At the r²SCAN ΔSCF level, Ba on Hf's site next to interstitial H in monoclinic HfO2 (P21/c) (charge -3, on the O site with 3 Hf at 2.04 to 2.14 Å, atom: Hf with 7 O at 1.96 to 2.33 Å and 1 H at 2.03 Å, 2.0 Å from the defect) (remark: such values missed their lab check, which had only other elements; the frozen core may make Hf's shifts 10 to 20% too large) shows a binding-energy shift of the Hf 4f photoemission peak from its position in the defect-free material of -1.04 eV, an initial-state Hf 4f binding-energy shift with respect to the pristine crystal of -0.90 eV and a screening contribution to the Hf 4f binding-energy shift with respect to the pristine crystal of -0.14 eV.
According to HSE06 ΔSCF on HSE06+D3(BJ) geometries, a Hf atom (bonded to 1 F at 1.91 Å and 6 O at 2.00 to 2.70 Å; bonded to the added F; 3.2 Å into the amorphous HfO2 from the interface) at an O dangling bond (backed by one Hf) with F in place of the O (charge 0; 1.5 Å into the amorphous HfO2 from the interface) in a stack of 1L WS₂ covered by amorphous HfO₂ (remark: atoms' shifts narrowly missed their lab check; one small model of the interface; the frozen core made Hf's shifts 21% too large in test molecules) has a ΔE_B(Hf 4f) relative to the same atom in the defect-free system of 0.35 eV.
At the r²SCAN ΔSCF level, a defect pair of a Ta-on-Hf substitution and a missing O atom in HfZrO₄ (Pc, #7) (polar orthorhombic phase, Hf and Zr in alternate (001) planes, charge +1, on the O site with 2 Hf at 2.13 to 2.25 Å and 2 Zr at 2.13 to 2.26 Å, atom: Hf with 6 O at 2.01 to 2.23 Å, 2.3 Å from the defect) (remark: such values missed their lab check, which had only other elements; the frozen core may make Hf's shifts 10 to 20% too large) shows a binding-energy shift of the Hf 4f photoemission peak from its position in the defect-free material of -0.31 eV, an initial-state Hf 4f binding-energy shift with respect to the pristine crystal of -0.06 eV and a screening contribution to the Hf 4f binding-energy shift with respect to the pristine crystal of -0.25 eV.
At the PBEsol ΔSCF on HSE06+D3(BJ) geometries level, a Hf atom (bonded to 1 H at 1.89 Å and 5 O at 2.04 to 2.12 Å; bonded to the added H; 5.4 Å into the amorphous HfO2 from the interface) at interstitial H (charge -1; 6.6 Å into the amorphous HfO2 from the interface) in a stack of amorphous HfO2 on monolayer WSe2 (remark: atoms' shifts narrowly missed their lab check; one small model of the interface; includes a wider rearrangement of the stack; the frozen core made Hf's shifts 21% too large in test molecules) shows a ΔE_B(Hf 4f) relative to the same atom in the defect-free system of -0.72 eV, a Hf 4f binding-energy shift excluding final-state screening, vs. the same atom with no defect of -0.70 eV and a final-state contribution to the Hf 4f core-level shift relative to the same atom without the defect of -0.02 eV.
At the HSE06 ΔSCF level, a Hf atom (bonded to 7 O at 2.07 to 2.30 Å; 4.0 Å into the amorphous HfO2 from the SiO2/HfO2 interface nearest the channel's upper face) in a stack of HfO2/SiO2 on Si0.5Ge0.5(001) strained to Si (remark: atoms' shifts narrowly missed their lab check; one small model of the interface; the alloy is an ordered stand-in; a final state kept from drawing electrons into an empty level; the frozen core made Hf's shifts 21% too large in test molecules) shows a hafnium 4f binding energy minus its average over the interior of the amorphous HfO₂ layer of 0.07 eV.
At the HSE06 ΔSCF level, a Hf atom (bonded to 6 O at 1.97 to 2.70 Å and 1 N at 2.05 Å; bonded to the added N; 1.3 Å into the orthorhombic Hf0.5Zr0.5O2 from the interface) at an O vacancy with added N (charge -1; 0.3 Å into the orthorhombic Hf0.5Zr0.5O2 from the interface) in a stack of orthorhombic Hf0.5Zr0.5O2(100) on amorphous SiO2 (remark: atoms' shifts narrowly missed their lab check; one small model of the interface; the alloy is an ordered stand-in; the frozen core made Hf's shifts 21% too large in test molecules) shows a hafnium 4f binding-energy shift relative to the mean line inside defect-free orthorhombic Hf₀.₅Zr₀.₅O₂ of -0.90 eV.
At the HSE06 ΔSCF on r²SCAN geometries level, P on Si's site next to a vacancy of O in HfSiO4 (I41/amd) (charge -3, atom: Hf with 7 O at 2.15 to 2.44 Å and 1 P at 2.42 Å, 2.4 Å from the defect) (remark: such values missed their lab check, which had only other elements; the frozen core may make Hf's shifts 10 to 20% too large) shows a binding-energy shift of the Hf 4f photoemission peak from its position in the defect-free material of -2.36 eV.
At the r²SCAN ΔSCF on HSE06+D3(BJ) geometries level, a Hf atom (bonded to 5 O at 1.95 to 2.24 Å and 1 F at 2.18 Å; bonded to the added F; 2.3 Å into the amorphous HfO2 from the interface) at an O vacancy with added F (charge +1; 1.0 Å into the amorphous HfO2 from the interface) in a stack of 1L MoS₂ covered by amorphous HfO₂ (remark: atoms' shifts narrowly missed their lab check; one small model of the interface; the frozen core made Hf's shifts 21% too large in test molecules) shows a Hf 4f BE shift (reference: mean peak position inside the amorphous HfO₂, defect absent) of -0.19 eV.
At the r²SCAN ΔSCF level, a defect pair of a Cl-on-O substitution and a Hf-on-Zr substitution in monoclinic ZrO₂ (charge +1, on the O site with 3 Zr at 2.05 to 2.16 Å, atom: Hf with 6 O at 2.03 to 2.32 Å and 1 Cl at 2.42 Å, part of the defect) (remark: such values missed their lab check, which had only other elements; the frozen core may make Hf's shifts 10 to 20% too large) shows a Hf 4f core-level binding energy shift relative to substitutional Hf on the Zr site in charge state 0 of 0.25 eV, a Hf 4f BE shift due to initial-state effects, relative to the Hf-on-Zr defect at q = 0 of 0.30 eV and a final-state contribution to the Hf 4f core-level shift relative to Hf on the Zr site in charge state 0 of -0.05 eV.
At the LAK ΔSCF on r²SCAN geometries level, a Hf atom (bonded to 1 H at 1.98 Å and 6 O at 2.06 to 2.29 Å; bonded to the added H; 2.7 Å into the monoclinic HfO2(010) from the electrode's outer plane) at interstitial H (1.6 Å into the monoclinic HfO2(010) from the electrode's outer plane) in a stack of monoclinic HfO2(010) between Mo(110) electrodes with 5.6 more O per nm² (remark: atoms' shifts narrowly missed their lab check; one small model of the interface; the shift's zero is unsure by a few tenths of an eV; the frozen core made Hf's shifts 21% too large in test molecules) shows a Hf 4f core-level shift relative to the mean binding energy 3 to 5.5 Å from the metal in defect-free monoclinic HfO₂(010) of -0.77 eV.
According to HSE06 ΔSCF on r²SCAN geometries, a defect pair of a Hf-on-Si substitution and a Hf-on-Si substitution in β-Si₃N₄ (P6₃/m, #176) (charge 0, atom: Hf with 5 N at 1.98 to 2.65 Å, part of the defect) (remark: such values missed their lab check, which had only other elements; the frozen core may make Hf's shifts 10 to 20% too large) has a Hf 4f core-level binding energy shift relative to substitutional Hf on the Si site in charge state 0 of -0.15 eV.
According to PBEsol ΔSCF on HSE06 geometries, a Hf atom (bonded to 6 O at 2.03 to 2.11 Å; 5.3 Å into the amorphous HfO2 from the SiO2/HfO2 interface nearest the channel's lower face) in a stack of La-doped HfO2/SiO2 on Si(001) (remark: atoms' shifts narrowly missed their lab check; one small model of the interface; a final state kept from drawing electrons into an empty level; the frozen core made Hf's shifts 21% too large in test molecules) has a hafnium 4f binding energy minus its average over the interior of the amorphous HfO₂ layer of -0.32 eV, a Hf 4f XPS shift (initial-state part, referenced to the average peak position inside the amorphous HfO₂ film) of -0.33 eV and a total minus initial-state Hf 4f core-level shift (both relative to the mean line inside the amorphous HfO₂) of 0.01 eV.
At the r²SCAN ΔSCF on HSE06 geometries level, a Hf atom (bonded to 8 O at 1.99 to 2.40 Å; 3.2 Å from the defect's centre; 2.9 Å into the amorphous HfO2 from the interface) at an O vacancy with added N (charge +4; spin moment 1 μB; 0.3 Å into the amorphous HfO2 from the interface) in a stack of amorphous HfO₂ on an amorphous InGa₃Zn₂O₈ substrate (remark: atoms' shifts narrowly missed their lab check; one small model of the interface; the mean of any spin-split line; includes a wider rearrangement of the stack; atoms move off their sites; the frozen core made Hf's shifts 21% too large in test molecules) shows a Hf 4f BE shift (reference: mean peak position inside the amorphous HfO₂, defect absent) of 0.44 eV.
According to HSE06 ΔSCF on r²SCAN geometries, a defect pair of a Hf-on-La substitution and interstitial H in hexagonal La₂O₃ (P-3m1, #164) (charge 0, on the O site with 4 La at 2.37 to 2.45 Å, atom: Hf with 6 O at 2.09 to 2.18 Å, part of the defect) (remark: such values missed their lab check, which had only other elements; the frozen core may make Hf's shifts 10 to 20% too large) has a Hf 4f core-level binding energy shift relative to substitutional Hf on the La site in charge state +1 of -0.13 eV.
At the PBEsol ΔSCF on r²SCAN geometries level, a defect pair of a Hf-on-In substitution and interstitial F in c-In₂O₃ (charge 0, on the In site with 6 O at 2.13 to 2.23 Å, atom: Hf with 6 O at 2.06 to 2.19 Å and 1 F at 2.10 Å, part of the defect) (remark: such values missed their lab check, which had only other elements; the frozen core may make Hf's shifts 10 to 20% too large) shows a Hf 4f core-level binding energy shift relative to substitutional Hf on the In site in charge state +1 of -0.33 eV.
At the r²SCAN ΔSCF level, a Hf atom (bonded to 5 O at 2.02 to 2.19 Å, 1 F at 2.24 Å and 1 N at 2.70 Å; bonded to the added F; 2.7 Å into the amorphous HfO2 from the electrode's outer plane) at interstitial F (1.7 Å into the amorphous HfO2 from the electrode's outer plane) in a stack of amorphous HfO2 between TiN(001) electrodes (remark: atoms' shifts narrowly missed their lab check; one small model of the interface; the stack has a lower, rebuilt form; includes a wider rearrangement of the stack; atoms move off their sites; without the defect, a final state screened by an electron from the metal, up to 1 eV under the poorly screened one; a final state screened by an electron from the metal, up to 1 eV under the poorly screened one; the frozen core made Hf's shifts 21% too large in test molecules) shows a ΔE_B(Hf 4f) relative to the same atom in the defect-free system of 1.25 eV.
According to HSE06 ΔSCF, a Hf atom (bonded to 5 O at 2.01 to 2.13 Å; 2.3 Å from the defect's centre; 1.0 Å into the amorphous HfO2 from the interface) at an O vacancy (charge 0; 0.4 Å into the amorphous HfO2 from the interface) in a stack of amorphous HfO₂ on an amorphous In₃GaZn₂O₈ substrate (remark: atoms' shifts narrowly missed their lab check; one small model of the interface; the frozen core made Hf's shifts 21% too large in test molecules) has a ΔE_B(Hf 4f) relative to the same atom in the defect-free system of -0.16 eV.
According to HSE06 ΔSCF, a Hf atom (bonded to 5 O at 1.99 to 2.16 Å; 2.4 Å from the defect's centre; 0.4 Å into the amorphous HfO2 from the interface) at an O vacancy (charge +2; 0.6 Å into the amorphous InGaZn4O7 from the interface) in a stack of amorphous HfO₂ on an amorphous InGaZn₄O₇ substrate (remark: atoms' shifts narrowly missed their lab check; one small model of the interface; includes a wider rearrangement of the stack; the frozen core made Hf's shifts 21% too large in test molecules) has a Hf 4f BE shift (reference: mean peak position inside the amorphous HfO₂, defect absent) of 0.50 eV.
At the r²SCAN ΔSCF level, Hf on Si's site next to interstitial Na in alpha-quartz SiO2 (P3221) (charge +1, atom: Hf with 4 O at 1.92 to 1.96 Å, part of the defect) (remark: such values missed their lab check, which had only other elements; the frozen core may make Hf's shifts 10 to 20% too large) shows a Hf 4f core-level binding energy shift relative to substitutional Hf on the Si site in charge state 0 of 0.90 eV, a Hf 4f BE shift due to initial-state effects, relative to the Hf-on-Si defect at q = 0 of 0.91 eV and a final-state contribution to the Hf 4f core-level shift relative to Hf on the Si site in charge state 0 of -0.01 eV.
According to PBEsol ΔSCF on HSE06 geometries, a Hf atom (bonded to 5 O at 1.94 to 2.12 Å; 2.4 Å from the defect's centre; 1.2 Å into the amorphous HfO2 from the interface) at an O vacancy (charge +2; 1.8 Å into the amorphous HfO2 from the interface) in a stack of amorphous HfO₂ on an amorphous InGaZnO₄ substrate (remark: atoms' shifts narrowly missed their lab check; one small model of the interface; the frozen core made Hf's shifts 21% too large in test molecules) has a ΔE_B(Hf 4f) relative to the same atom in the defect-free system of 0.51 eV, a Hf 4f binding-energy shift excluding final-state screening, vs. the same atom with no defect of 0.48 eV and a final-state contribution to the Hf 4f core-level shift relative to the same atom without the defect of 0.03 eV.